Simulation summary

crystal; symmetry; system; functional; remark; result
RbAlPBr; #9; -; hybrid DFT (HSE06); -; calculated band gap 2.90 eV
NiO; -; sheet, -2% biaxial strain in its plane; DFT-PBE; doubtful; lowest optical phonon at the zone centre (negative if imaginary) 175.3 cm⁻¹
ZrTi3O8; C222; -; DFT-PBE; -; energy of formation -3.15 eV per atom
AgMnO2; #63; ε_biax = +1% in the (001) plane; DFT-PBEsol; doubtful; "density of states within about 0.2 eV of the Fermi level 0.175 states/eV per atom; spin polarisation near the Fermi level 60.61 %"